{"compound": "Sc2CdN", "space_group": "Pmmn", "method": "r2SCAN, quasi-harmonic to first order", "r²SCAN orientation-averaged coefficient of linear thermal expansion at 300 K [ppm/K]": 11.14, "average linear thermal expansion coefficient from 300 to 1000 K calculated with r2SCAN [ppm/K]": 12.3, "Grüneisen γ (300 K, r²SCAN)": 1.48, "isochoric temperature derivative of pressure at 300 K from r2SCAN [MPa/K]": 3.18}
{"compound": "LaAg₃S₃", "space_group": "No. 148", "method": "strained cells' levels (r2SCAN, without spin-orbit coupling)", "DP constant for holes [eV]": 1.7}
{"compound": "Ag2Ga2SeS3", "space_group": "C2", "method": "self-consistent phonons (a learned potential corrected by r2SCAN, on DFT's structure as the potential relaxed it when warm)", "dynamical stabilization temperature (SCPH, r2SCAN-corrected potential) [K]": 0.0, "SCPH anharmonicity σ at T = 300 K excluding zero-point fluctuations (interatomic potential corrected to the r2SCAN level)": 0.27, "static frequency of the softest cell-doubling mode at 300 K (SCPH, r2SCAN-corrected potential) [cm⁻¹]": 29, "static ω(Γ) of the lowest optical branch at T = 300 K (SCPH, ML potential corrected to r2SCAN) [cm⁻¹]": 26, "lowest optical phonon frequency at q = 0 in the static limit, if the mode is polar, at 300 K from SCPH with a machine-learned potential corrected to r2SCAN [cm⁻¹]": 26, "minimum static SCPH frequency in the supercell at 300 K with a machine-learned potential corrected to r2SCAN [cm⁻¹]": 23}
{"compound": "La₈Ge₅S", "space_group": "No. 82", "method": "r²SCAN", "net magnetization [μB/atom]": 0.00}
{"compound": "(310) E-type Gd₂Si₂O₇ surface", "space_group": "No. 62", "method": "r²SCAN", "surface energy per unit area [J m-2]": 1.22}
{"compound": "La₂HfO₅", "space_group": "No. 62", "method": "HSE", "atomic volume [Å^3/atom]": 16.3}
{"compound": "Zr₂Pd₃Cu", "space_group": "No. 99", "method": "r²SCAN", "bulk modulus K [GPa]": 158}
{"compound": "CdBeTe2", "space_group": "I-42d", "method": "strained cells' stresses (r2SCAN)", "longitudinal elastic modulus (AMSET input) [GPa]": 81}